Task: estimate the HSE06 ΔSCF on r2SCAN geometries result for Y on La's site next to Y on La's site in hexagonal La2O3 [P-3m1] (charge 0, atom: Y with 7 O at 2.24 to 2.74 Å, part of the defect) (remark: such values missed their lab check, which had only other elements).
Answer: core-level Y 3d binding-energy shift (relative to Y on La's site at charge 0) -0.04 eV

Task: estimate the HSE06 ΔSCF on r2SCAN geometries result for the complex formed by a Hf atom occupying an Al lattice site and an Y atom occupying an Al lattice site in α-Al2O3 (charge +1, atom: Y with 9 O at 2.05 to 2.96 Å, part of the defect) (remark: such values missed their lab check, which had only other elements).
Answer: core-level Y 3d binding-energy shift (relative to Y on Al's site at charge 0) 0.55 eV